DFT results

According to r2SCAN ΔSCF, the As-Ga pair (AsGe–GaGe) in rutile germanium dioxide [P4₂/mnm] (charge 0, atom: Ga with 6 O at 1.92 to 1.97 Å, part of the defect) (remark: such values missed their lab check, which had only other elements) has a Ga 2p core-level shift with respect to Ga_Ge in the -1 charge state of 0.47 eV, an initial-state contribution to the Ga 2p core-level shift relative to substitutional Ga on the Ge site in charge state -1 of 0.47 eV and a final-state contribution to the Ga 2p core-level shift relative to Ga on the Ge site in charge state -1 of 0.00 eV.